DFT results

1. tetragonal O₇Pr₄Se₃Si₂ (I4₁/amd, tetragonal): r2SCAN bulk modulus 111 GPa
2. monoclinic C₃H₅BrCuN₃S (P2₁/c, monoclinic): r2SCAN+rVV10 bulk modulus 16 GPa
3. triclinic OSe₃Te (P1, triclinic): r2SCAN+rVV10 bulk modulus 15 GPa
4. Y6Se3S2 (R-3m): r2SCAN+rVV10 bulk modulus 81 GPa